Computed values

formula & space group & system & functional & result \\
\hline
CoSn₄ & P4/nbm, No. 125 & - & r2SCAN & volume per atom 23 A^3/atom \\
Ca₃O₇Sn₂ & I4/mmm, No. 139 & - & G0W0+BSE & n at 589 nm including e–h interaction 1.903 \\
AsSbTe₃ & Pm, No. 6 & ordered, space group Pm, 67% unlike pairs & PBEsol & volume per atom 31 A^3/atom \\
Ag₂Au₃BaMg & C2, No. 5 & - & HSE06 & density of electronic states g(E) within roughly 0.2 eV on either side of the Fermi level 0.304 states/eV per atom \\
Zr2Ta2Ge3 & C2/m & - & PBEsol & volume per atom 18 A^3/atom \\
CS14 & R-3m & at 6 GPa & r2SCAN+D3(BJ) & orientationally averaged effective hole mass (harmonic average) 1.599 m_e \\
C₃HFTe₃ & P2₁/c, No. 14 & at a pressure of 4 GPa & r2SCAN+D3(BJ) & volume per atom 17 A^3/atom \\
Hg₂Mg₃S₄Se & R3m, No. 160 & - & WC & calculated minimum direct energy gap 0.683 eV \\
N₈Nb₃Ta₅ & Amm2, No. 38 & - & r2SCAN+SOC & volume per atom 11 A^3/atom \\
Nb₂SnTe₆ & C2/m, No. 12 & - & r2SCAN+rVV10 & formation energy -0.4 eV atom⁻¹ \\
FeMnNi₄Pd₂ & P4/mmm, No. 123 & -0.5% isotropic strain within the (001) plane & optB88-vdW & density of electronic states g(E) within roughly 0.2 eV on either side of the Fermi level 0.735 states/eV per atom; electron spin polarization in an energy window around E_F -40.68 %; max. atomic spin moment m_s 3.434 μB \\
Sr5CaMg4 & P4/mmm & - & r2SCAN & calculated VBM–CBM gap 0.0 eV \\